DFT results

H-covered 4H-SiC(0001), reaction CH3(g) + H* → CH4(g) (abstraction by a radical) at a surface Si atom, 0.98 nm² cell
functional: r²SCAN+rVV10
remark: not checked against measurements
E$_{ads}$ of the unreacted molecule (negative = bound): -0.08 eV
reaction energy with both reactants and products at infinite separation: -0.76 eV
energy of reaction from isolated reactants to adsorbed products, before any product desorbs: -0.85 eV
E$_{des}$ (product): 0.09 eV

2×1-reconstructed clean Si(001), reaction SiH3CH3(g) → SiH3* + CH3* (dissociative adsorption; the two halves go to the two atoms of one dimer) at whichever two nearby dimer atoms give the lowest path (bare Si and bare Si), in-plane supercell area 2.36 nm²
functional: rev-vdW-DF2//r²SCAN+rVV10
remark: not checked against measurements
E$_{ads}$ of the unreacted molecule (negative = bound): -0.55 eV
reaction energy ΔE, separated reactants → product: -2.13 eV

chlorine-passivated silicon (001) surface with 2×1 periodicity, reaction H2(g) + Cl* → H* + HCl(g) (exchange with a surface group; the two bonds swap partners) at a surface Ge atom next to Ge, in-plane supercell area 2.36 nm²
functional: HSE06-D3(BJ)//r²SCAN+rVV10
remark: not checked against measurements
E$_{ads}$ of the unreacted molecule (negative = bound): -0.05 eV
reaction energy with both reactants and products at infinite separation: 0.50 eV
energy of reaction from isolated reactants to adsorbed products, before any product desorbs: 0.28 eV
E$_{des}$ (product): 0.23 eV

α-Al$_2$O$_3$(0001) hydroxylated to a bridging OH coverage of 15.3 nm⁻², etch step *Al + *OH + HF(g) → *Al-F + H2O(g) (HF turning OH into H2O), 1.37 nm² slab cell
functional: HSE06-D3(BJ)//r²SCAN+rVV10
remark: not checked against measurements
adsorption energy E$_{ads}$ prior to reaction, with negative values for exothermic adsorption: -0.89 eV
energy of the separated products relative to the separated reactants: -0.61 eV
reaction energy from the separated reactants to the separated products, at the best site found: -0.66 eV
energy of reaction from the isolated reactants to the adsorbed products, without desorption: -1.16 eV
reaction energy of the product desorption step: 0.55 eV

a-SiO$_2$ with 4.1 F atoms/nm², etch step (*O)2SiF2 + CF4(g) → (*O)SiF3 + *OCF3 (CF4 breaking the Si-O back bond), at the silicon atom that originally has 1.56 and 1.58 Å Si-F bonds and 1.60 and 1.61 Å Si-O bonds, losing the 1.61 Å bond, 1.45 nm² per cell
functional: r²SCAN+rVV10
remark: not checked against measurements; one patch of a glass that a learned potential made; one site of one small amorphous model; the surface is metastable, as it has a lower form
adsorption energy ΔE$_{ads}$ of the unreacted species (more negative = more strongly bound): -0.33 eV
ΔE (separated reactants → product): 0.11 eV

aminated monoclinic HfO$_2$(001) with bridging NH$_2$ at 3.8 per nm² and bridging OH at 3.8 per nm², etch step *Hf + *OH + HF(g) → *Hf-F + H2O(g) (HF turning OH into H2O), 1.06 nm² slab cell
functional: ωB97M-V//r²SCAN+rVV10
remark: not checked against measurements; the surface is metastable, as it has a lower form
adsorption energy E$_{ads}$ prior to reaction, with negative values for exothermic adsorption: -0.38 eV

(0001) surface of β-Si$_3$N$_4$ covered by 6.0 NH$_2$ and 6.0 NH per nm², reaction N-AlMeCl* + NH3 → N-AlCl(NH2)* + CH4 (co-reactant's ligand exchange; following N-H* + AlMe2Cl → N-AlMeCl* + CH4; the grafted Al is bonded to one N and two NH2 of the surface), in-plane supercell area 1.50 nm²
functional: ωB97M-V//r²SCAN+rVV10 with a CCSD(T) cluster correction
remark: not checked against measurements
E$_{ads}$ of the unreacted molecule (negative = bound): -0.39 eV
reaction energy with both reactants and products at infinite separation: -0.97 eV
energy of reaction from isolated reactants to adsorbed products, before any product desorbs: -1.15 eV
E$_{des}$ (product): 0.18 eV

clean Ge(001)-2×1, reaction NH3(g) → NH2* + H* (dissociative adsorption) at neighbouring atoms of two dimers in one row (bare Ge and bare Ge), 2.56 nm² cell
functional: HSE06-D3(BJ)//r²SCAN+rVV10
remark: not checked against measurements
E$_{ads}$ of the unreacted molecule (negative = bound): -1.20 eV
reaction energy ΔE, separated reactants → product: -0.69 eV